Y3Co2 (Pnnm) by r2SCAN meta-GGA => magnetization M 0.1 μB per atom
Ag4TmZn (Cmc21) by DFT (PBEsol) (remark: 4f moments left out) => magnetization M 0.0 μB per atom